DFT results

Formula & Symmetry & System & Theory & Remark & Result \\
\hline
Ba5SrMg2Si4O16 & P2 & (001)-oriented surface, same orientation, cut at a different position & r2SCAN & may be polar & surface energy σ 1.90 J/m² \\
La9Ta2PoO21 & P1 & - & DD-r2SCANH with r2SCAN's spin-orbit coupling & - & calculated band gap 2.70 eV \\
C15b Laves phase MgCu4Sn & - & (111)-oriented surface & RPBE & - & RPBE ΔE_ads(*H) -0.45 eV \\
CuCd26Se26I & F-43m & - & HSEsol & - & net magnetization 0.00 μ_B/atom \\
epsilon-tricobalt nitride & - & (11-21)-oriented surface & r2SCAN & - & H adsorption energy (r2SCAN) -0.78 eV \\
NaTi2W7Si18N36 & P-6m2 & - & r2SCAN & - & G 50 GPa; Young's modulus 126 GPa \\
Lu2OCl4 & P42/n & - & r2SCAN+U, at the ground state's structure & - & estimated energy of the trivalent cerium 5d state below the bottom of the conduction band 1.25 eV \\
Zr8O7NS8 & P-4m2 & - & r2SCAN & - & G 84 GPa; Young's modulus 217 GPa \\